Hf at the Σ5 (001) twist grain boundary in fcc Rh, one solute atom per 0.72 nm²; RPBE (remark: only its sign in r2SCAN was checked against measurements); Rice-Wang change in the work of separation per solute atom (negative if embrittling) (solute at its most stable site on either fracture surface) 0.11 eV
Pd at the coincidence boundary between Mo (110) and TiN (001), 1 solute per 0.84 nm², 12:10 surface unit cell match, twist angle 26.2°, TiN strain -1.9% and -4.1%; GGA-PBEsol (remark: the same calculation in r2SCAN missed its lab check; an idealized interface, with no sites tried inside the TiN; the fracture surfaces are metastable); Rice-Wang change in the work of separation per solute atom (negative if embrittling) (solute on the Mo fracture surface) -0.62 eV
Ni on Cu sites at the (211) twin boundary in θ-CuAl2, A = 0.74 nm² per solute; RPBE (remark: not checked against measurements); Rice-Wang change in the work of separation per solute atom (negative if embrittling) (solute at its most stable site on either fracture surface) 0.04 eV
B at the Σ17 (530)[001] symmetric tilt grain boundary in bcc W, one solute atom per 0.88 nm²; RPBE (remark: only its sign in r2SCAN was checked against measurements); Rice-Wang change in the work of separation per solute atom (negative if embrittling) (solute at its most stable site on either fracture surface) -0.01 eV
Cu (fcc) sigma-9 (221)[1-10] symmetric tilt boundary containing Hf, A = 0.77 nm² per solute; RPBE (remark: only its sign in r2SCAN was checked against measurements); Rice-Wang change in the work of separation per solute atom (negative if embrittling) (solute at its most stable site on either fracture surface) 0.12 eV
F solute at the Cu(111)∥BLG coincidence-lattice interface, one solute atom per 0.66 nm², matched at 12:13 surface cells, rotated by 16.1°, graphene strained by -1.5% and -1.5%; RPBE+D4 (remark: the same calculation in r2SCAN missed its lab check; an idealized interface, with no sites tried inside the graphene); Rice-Wang change in the work of separation per solute atom (negative if embrittling) (solute on the graphene fracture surface) 1.48 eV
Mn on the Si site at the (101) twin boundary in MnP-type NiSi, A = 1.01 nm² per solute; RPBE (remark: not checked against measurements; the fracture surfaces are metastable); Rice-Wang change in the work of separation per solute atom (negative if embrittling) (solute at its most stable site on either fracture surface) 0.12 eV
Cu substituting for Si at the coincidence interface of Si-terminated CoSi2(111) with N-terminated wurtzite AlN(000-1), one solute atom per 1.10 nm², matched at 9:13 surface cells, rotated by 13.9°, AlN strained by 0.7% and 0.7%; RPBE (remark: the same calculation in r2SCAN missed its lab check; an idealized interface, with no sites tried inside the AlN; the conductor would break within itself first); Rice-Wang change in the work of separation per solute atom (negative if embrittling) (solute on the CoSi2 fracture surface) 0.92 eV
Ti→Mn substitution at the coincident-site-lattice interface of C54 TiSi2(001) and two-layer graphene, 0.59 nm² per solute atom, 1:4 surface-cell supercell match, 0.1° in-plane twist, strain of -2.8% and -3.4% applied to graphene, a < b < c; r²SCAN+rVV10 (remark: the same calculation in r2SCAN missed its lab check; an idealized interface, with no sites tried inside the graphene; the fracture surfaces are metastable); Rice-Wang change in the work of separation per solute atom (negative if embrittling) (solute on the TiSi2 fracture surface) -0.41 eV; change in the work of separation per area (solute on the TiSi2 fracture surface) -0.11 J/m²
Ru substituting for Al at the coincidence interface of Al3Sc(111) with two sheets of graphene, one solute atom per 0.87 nm², matched at 3:16 surface cells, rotated by 30°, graphene strained by 1.8% and 1.8%; rev-vdW-DF2 (remark: the same calculation in r2SCAN missed its lab check; an idealized interface, with no sites tried inside the graphene; a lower, rearranged form isn't counted); Rice-Wang change in the work of separation per solute atom (negative if embrittling) (solute on the Al3Sc fracture surface) 0.01 eV
In impurity at the bcc-Mo Σ19(116)[1-10] STGB, A = 0.61 nm² per solute; GGA-PBEsol (remark: only its sign in r2SCAN was checked against measurements); Rice-Wang change in the work of separation per solute atom (negative if embrittling) (solute at its most stable site on either fracture surface) -1.51 eV
Mn_Mo substitutional defect at the coincidence-site interface of tetragonal-phase MoSi2(110) and Ta-terminated WC-structured TaN(0001), 1 solute per 0.71 nm², 4:9 surface unit cell match, twist angle 0.1°, TaN strain 2.8% and 2.5%; RPBE (remark: the same calculation in r2SCAN missed its lab check; an idealized interface, with no sites tried inside the TaN; the conductor would break within itself first); Rice-Wang change in the work of separation per solute atom (negative if embrittling) (solute on the MoSi2 fracture surface) -0.15 eV
Si_Ni substitutional defect at the coincidence-site interface of NiAl(110) and Ta-terminated WC-structured TaN(0001), 1 solute per 1.51 nm², 13:20 surface unit cell match, twist angle 16.1°, TaN strain 1.5% and -0.6%; r²SCAN (remark: this method missed its lab check; an idealized interface, with no sites tried inside the TaN; the host has moments that may be an artifact; the conductor would break within itself first); Rice-Wang change in the work of separation per solute atom (negative if embrittling) (solute on the TaN fracture surface) -0.48 eV
F at the coincidence interface of Ru(0001) with Ti(0001), one solute atom per 1.01 nm², matched at 16:13 surface cells, rotated by 13.9°, Ti strained by 2.2% and 2.2%; RPBE (remark: the same calculation in r2SCAN missed its lab check; an idealized interface, with no sites tried inside the Ti; a lower structure may exist; a lower, rearranged form isn't counted; the conductor would break within itself first); Rice-Wang change in the work of separation per solute atom (negative if embrittling) (solute on the Ru fracture surface) 0.11 eV
Ar segregated at the Σ7 (21-30)[0001] symmetric tilt grain boundary in hcp Ru, A = 0.61 nm² per solute; GGA-PBEsol (remark: only its sign in r2SCAN was checked against measurements; the host has moments that may be an artifact); Rice-Wang change in the work of separation per solute atom (negative if embrittling) (solute left where the cleavage finds it) -4.68 eV
Ni at the Rh(111)/TiN(111) coincidence interface with N-terminated TiN, 1 solute per 1.00 nm², 16:13 surface unit cell match, twist angle 13.9°, TiN strain -0.4% and -0.4%; r²SCAN (remark: this method missed its lab check; an idealized interface, with no sites tried inside the TiN; the host has moments that may be an artifact); Rice-Wang change in the work of separation per solute atom (negative if embrittling) (solute on the Rh fracture surface) 0.20 eV; change in the work of separation per area (solute on the Rh fracture surface) 0.03 J/m²
Ni at the coincidence boundary between Ru (0001) and TiN (001), 1 solute per 1.01 nm², 16:11 surface unit cell match, twist angle 4.3°, TiN strain 3.1% and -0.2%; r²SCAN (remark: this method missed its lab check; an idealized interface, with no sites tried inside the TiN); Rice-Wang change in the work of separation per solute atom (negative if embrittling) (solute on the Ru fracture surface) 0.75 eV; change in the work of separation per area (solute on the Ru fracture surface) 0.12 J/m²
Mn at the Ir(111)/TiN(111) coincidence interface with N-terminated TiN, 1 solute per 1.02 nm², 16:13 surface unit cell match, twist angle 13.9°, TiN strain 0.8% and 0.8%; r²SCAN (remark: this method missed its lab check; an idealized interface, with no sites tried inside the TiN); Rice-Wang change in the work of separation per solute atom (negative if embrittling) (solute on the Ir fracture surface) -0.77 eV; change in the work of separation per area (solute on the Ir fracture surface) -0.12 J/m²
Pt at the coincidence-site-lattice interface Ru(0001)/bcc Ta(110), one impurity atom per 0.76 nm², near-coincidence match of 6:5 surface cells, in-plane rotation 19.5°, misfit accommodated by straining the tantalum 0.2% and -1.8%; r²SCAN (remark: this method missed its lab check; an idealized interface, with no sites tried inside the Ta; the conductor would break within itself first); Rice-Wang change in the work of separation per solute atom (negative if embrittling) (solute on the Ta fracture surface) -1.03 eV; change in the work of separation per area (solute on the Ta fracture surface) -0.22 J/m²
Mn at the Ir(111)‖3C-SiC(111) coincidence interface, SiC being Si-terminated, 1 solute per 0.77 nm², 4:3 surface unit cell match, twist angle 30°, SiC strain 1.9% and 1.9%; GGA-PBEsol (remark: the same calculation in r2SCAN missed its lab check; an idealized interface, with no sites tried inside the SiC; the conductor would break within itself first); Rice-Wang change in the work of separation per solute atom (negative if embrittling) (solute on the Ir fracture surface) -0.12 eV
Ta replacing Si at the (113) twin boundary in C54-phase TiSi2, Γ = 1/0.72 atoms/nm², orthorhombic axes labelled so that a < b < c; RPBE (remark: not checked against measurements; the fracture surfaces are metastable); Rice-Wang change in the work of separation per solute atom (negative if embrittling) (solute at its most stable site on either fracture surface) -0.05 eV
Ta at the Σ3 symmetric tilt boundary with (112) boundary plane and [1-10] tilt axis in fcc Ir, A = 0.72 nm² per solute; GGA-PBEsol (remark: only its sign in r2SCAN was checked against measurements); Rice-Wang change in the work of separation per solute atom (negative if embrittling) (solute at its most stable site on either fracture surface) -0.35 eV
Ru at a Si site of the [001] Σ5 (310) symmetric tilt grain boundary in C1 (CaF2-type) CoSi2, A = 0.89 nm² per solute; RPBE (remark: not checked against measurements; the host has moments that may be an artifact; the fracture surfaces are metastable); Rice-Wang change in the work of separation per solute atom (negative if embrittling) (solute left where the cleavage finds it) 0.45 eV
F at the coincidence interface of Ir(111) with N-terminated WC-type TaN(0001), one solute atom per 1.02 nm², matched at 16:13 surface cells, rotated by 13.9°, TaN strained by 2.7% and 2.7%; RPBE (remark: the same calculation in r2SCAN missed its lab check; an idealized interface, with no sites tried inside the TaN; the fracture surfaces are metastable); Rice-Wang change in the work of separation per solute atom (negative if embrittling) (solute on the TaN fracture surface) -4.02 eV
substitutional Zn on the Ir site at the Σ3 (111)[1-10] symmetric tilt grain boundary of CsCl-type IrAl, A = 0.62 nm² per solute; RPBE (remark: not checked against measurements; the fracture surfaces are metastable); Rice-Wang change in the work of separation per solute atom (negative if embrittling) (solute at its most stable site on either fracture surface) -1.53 eV
indium segregated at the Cu(111)∥C-terminated 3C-SiC(-1-1-1) coincidence interface, 1 solute per 0.72 nm², 13:9 surface unit cell match, twist angle 13.9°, SiC strain -1.4% and -1.4%; RPBE (remark: the same calculation in r2SCAN missed its lab check; an idealized interface, with no sites tried inside the SiC); Rice-Wang change in the work of separation per solute atom (negative if embrittling) (solute on the Cu fracture surface) -0.85 eV
Hf at the Mo/TaN coincidence phase boundary, (110) plane of Mo against the Ta-terminated (0001) plane of WC-type TaN, 1 solute per 1.05 nm², 15:14 surface unit cell match, twist angle 0.4°, TaN strain 1.4% and -0.7%; r²SCAN (remark: this method missed its lab check; an idealized interface, with no sites tried inside the TaN; the host has moments that may be an artifact); Rice-Wang change in the work of separation per solute atom (negative if embrittling) (solute on the Mo fracture surface) -0.80 eV; change in the work of separation per area (solute on the Mo fracture surface) -0.12 J/m²
Mn_Al substitutional defect in the Σ11(113)[1-10] STGB of AuCu3-type Al3Sc, A = 1.11 nm² per solute; GGA-PBEsol (remark: not checked against measurements); Rice-Wang change in the work of separation per solute atom (negative if embrittling) (solute at its most stable site on either fracture surface) 0.33 eV
palladium at the coincidence-lattice interface between the (110) face of Mo and the (0001) face of Ru, one impurity atom per 1.05 nm², near-coincidence match of 15:16 surface cells, in-plane rotation 24.7°, misfit accommodated by straining the ruthenium 3% and 0.9%; GGA-PBEsol (remark: the same calculation in r2SCAN missed its lab check; an idealized interface, with no sites tried inside the Ru); Rice-Wang change in the work of separation per solute atom (negative if embrittling) (solute on the Mo fracture surface) -0.42 eV
F at the coincidence interface between Ru(0001) and β-Si3N4(0001), 1 solute per 1.58 nm², 25:3 surface unit cell match, twist angle 30°, Si3N4 strain 2.6% and 2.6%; r²SCAN (remark: this method missed its lab check; an idealized interface, with no sites tried inside the Si3N4; the fracture surfaces are metastable; includes a transfer of charge that parted faces wouldn't have); Rice-Wang change in the work of separation per solute atom (negative if embrittling) (solute on the Si3N4 fracture surface) -2.25 eV; change in the work of separation per area (solute on the Si3N4 fracture surface) -0.23 J/m²
Mo substituting for Si at the Σ5 (310)[001] symmetric tilt grain boundary in fluorite NiSi2, one solute atom per 0.92 nm²; RPBE (remark: not checked against measurements; may depend strongly on the coverage; the fracture surfaces are metastable; the cut leaves faces that lie above the crystal's plain ones); Rice-Wang change in the work of separation per solute atom (negative if embrittling) (solute at its most stable site on either fracture surface) 0.59 eV
interstitial H at the metastable form of the coincidence interface of C54 TiSi2(001) with N-terminated wurtzite AlN(000-1), area per solute 0.79 nm², commensurate at 4:9 surface cells, twist angle of 0.1°, in-plane strains of 2.5% and 1.9% in AlN, lattice axes labelled a < b < c; RPBE (remark: the same calculation in r2SCAN missed its lab check; an idealized interface, with no sites tried inside the AlN; the clean interface may be only metastable; the conductor would break within itself first; the fracture surfaces are metastable); Rice-Wang change in the work of separation per solute atom (negative if embrittling) (solute on the TiSi2 fracture surface) -0.33 eV